First-principles data

r²SCAN with semicore states predicts that an O atom (bonded to 2 In and 1 Ga at 1.81 to 2.31 Å) in low-density amorphous structure of InGaZnO₄ at 5.24 grams per cubic centimetre (defect-free, quenched sample 3) (remark: such values missed their lab check; a learned potential made the glass) has an oxygen-17 quadrupolar coupling C_Q of 5.50 MHz.